Simulation summary

At the PBEsol level, Fe3Co5Pt8 (Amm2, no. 38) shows a near-Fermi-level density of states (DOS, window half-width ≈ 0.4 eV) of 1.045 states/eV per atom, a spin polarization around the Fermi energy of -48.49 % and a largest single-site spin moment (m_max) of 2.930 μ_B.

According to LAK, Ti2Ru4AgAl3 (P4mm, no. 99) (remark: doubtful: it includes the strain energy of another functional's geometry) has a ΔEf of -0.7 eV per atom.

According to PBE0@PBE, HfGeSi4N8 (R3m, no. 160) (ε_biax = -3% in the (10-10) plane, all other strains zero) has a calculated energy band gap of 3.5 eV.

According to PBE, Li2CoCl4 (Cmmm) (-4.5% biaxial strain in the (001) plane) (remark: doubtful) has a hole effective mass (harmonic mean over directions) of 6.322 mₑ.

According to PBE, YLuRu6C4 (P6/mmm, no. 191) has a near-Fermi-level density of states (DOS, window half-width ≈ 0.4 eV) of 0.466 states/eV per atom.

At the MACE-MPA-0 (machine-learned potential) level, TiSiO4 (Cmmm, no. 65) (cell parameters taken from SnSiO4) shows a B0 of 144 GPa.

At the PBEsol level, AlCu2GaO4 (P-3m1, no. 164) shows a ΔEf of -1.8 eV per atom.

At the PW91 level, HfMoSe4 (P-4m2, no. 115) shows a largest single-site spin moment (m_max) of 1.615 μ_B.

According to LDA, ordered Ga0.5Al0.5As (C222, no. 21) (under biaxial strain of +1.5% in the (010) plane) has a calculated energy band gap of 0.5 eV.

At the PBE level, Ni3Cu3Sn2 (R-3m, no. 166) (under 10 GPa) shows an atomic volume of 13 Å3/atom.

At the HSE06@PBE level, a free-standing 2D crystal of PbSn3O4 (remark: doubtful) shows a conduction band minimum below the vacuum level of 2.0 eV.

According to LDA+SOC, WNi (P4/mmm) (-0.8% biaxial strain in the (001) plane) has a near-Fermi-level density of states (DOS, window half-width ≈ 0.2 eV) of 0.946 states/eV per atom and a mean Fermi speed of 4.031 10⁵ m/s.

According to PW91, TcN (P63/mmc, no. 194) (under biaxial strain of +2.4% in the (0001) plane) has a near-Fermi-level density of states (DOS, window half-width ≈ 0.2 eV) of 0.711 states/eV per atom and a mean Fermi speed of 5.143 10⁵ m/s.

According to PBEsol, BeGeCTe (I212121, no. 24) has an atomic volume of 17 Å3/atom.

At the HSE06 level, ordered Si0.5Ge0.25Sn0.25 (R3m, no. 160) shows a calculated energy band gap of 0.5 eV.

According to TPSS, ZrHfSiGe (Pmmm, no. 47) has a near-Fermi-level density of states (DOS, window half-width ≈ 0.2 eV) of 0.422 states/eV per atom and a mean Fermi speed of 4.254 10⁵ m/s.